Computed values

We ran r²SCAN+rVV10 on the Wulff shape of α (corundum, R-3c) Al2O3 (bare, built from the faces (0001), (01-12), (10-10), (11-20)) (remark: not checked against measurements) and found that its area share of the (11-20) faces is 16 %, its area share of the (0001) faces is 17 %, its area share of the (01-12) faces is 57 % and its area share of the (10-10) faces is 10 %.